Q: What does SCAN+rVV10 give for FeMoV6 [Cmmm]?
A: The density of states within about 0.2 eV of the Fermi level is 0.996 states/eV per atom and the energy relative to the P4/mmm structure is -4.28 meV/atom.

Experiment gives Cu2ZnSiS4 (phase not stated) an optical gap of 3.25 eV (300 K, unpolarized, absorption).
Q: What does mTASK give for kesterite Cu2ZnSiS4 [I-4]?
A: The theoretical band gap is 2.9 eV.

Task: estimate the PBEsol+DMFT result for Mg2N4VZr [P2/m].
Answer: largest lasting moment of a d shell in the paramagnet 0.548 μB, largest instantaneous moment of a d shell 1.684 μB and mass enhancement of the quasiparticles 1.567

Task: estimate the DFT-PBEsol result for CoMn3Si4Y2 [P-4m2].
Answer: net moment 0.5 μB/atom

Task: estimate the DFT-HSE06 result for Al6InP7 [R3m].
Answer: theoretical smallest direct gap 2.820 eV

Q: What does DFT-r2SCAN give for Al4CoNb4Pt3 [Pm]?
A: The volume is 15 Å³/atom.

Task: estimate the DFT-HSE06 result for B2Nb3Sn2Ti [P3m1].
Answer: energy of formation -0.6 eV/atom

Q: What does optB88-vdW give for Ca2ZnNSb [P21/m]?
A: The volume is 22 Å³/atom.

Task: estimate the SCAN result for LaMgO4Sc [Aem2] (remark: doubtful: it includes the strain energy of another functional's geometry).
Answer: energy of formation -3.5 eV/atom

Experiment gives AlCuTe2 (chalcopyrite, I-42d) a refractive index of 3.3.
Task: estimate the DFT-PBEsol result for AlCuTe2 [R3m].
Answer: reflectance at 589 nm 32.83 %, refractive index at 589 nm 3.559, extinction coefficient at 589 nm 0.638, refractive index at 193 nm 1.326 and extinction coefficient at 193 nm 2.122

Task: estimate the DFT-r2SCAN result for AuGa2LaRh [P4/nmm].
Answer: volume 20 Å³/atom

Task: estimate the DFT-PBEsol result for Cd4SeSn3Te6 [C2/m].
Answer: density of states within about 0.4 eV of the Fermi level 0.204 states/eV per atom